First-principles data

1. Mg1 Ni3 Zn2 (No. 123): r²SCAN colour CIELAB (L*) 80, colour CIELAB (a*) -2, colour CIELAB (b*) 16, colour CIELAB (C*) 16